crystal; symmetry; case; method; computed minimum direct energy gap [eV]
Bi2TeO6; Ccce; on the lattice of Bi2SeO6; GW (G0W0 from HSE06); 3.110
YGaCO; #166; -; TPSS; 1.755